Simulation summary

reaction Ru(chd)(CO)3* → Ru(chd)(CO)2* + CO* on Ru(10-15) precovered with 5.9 CO per nm², 1.69 nm² cell, chd: 1,3-cyclohexadiene
functional: harmonic transition-state theory on optB88-vdW//rev-vdW-DF2
remark: the same calculation in rev-vdW-DF2 missed its lab check on clean surfaces' barriers; may be too fast, as any rise to the separated fragments isn't counted
log10 of the forward rate coefficient in s⁻¹ at 200 °C: 11.5
log10 of the forward rate coefficient in s⁻¹ at 300 °C: 11.8
log10 of the forward rate coefficient in s⁻¹ at 400 °C: 12.0

dissociation of adsorbed Ir(CH$_2$CHCH$_2$)$_3$ into adsorbed Ir(CH$_2$CHCH$_2$)$_2$(CH$_2$CHCH) and H on H-precovered Ir(211) (5.5 H atoms per nm²), 1.82 nm² cell
functional: harmonic transition-state theory on rev-vdW-DF2
remark: this method missed its lab check on clean surfaces' barriers; the barrier may be too high, as the path starts above the reactants' lowest state; may be too fast, as any rise to the separated fragments isn't counted
log10 of the forward rate coefficient in s⁻¹ at 200 °C: 7.8
log10 of the forward rate coefficient in s⁻¹ at 300 °C: 8.7
log10 of the forward rate coefficient in s⁻¹ at 400 °C: 9.4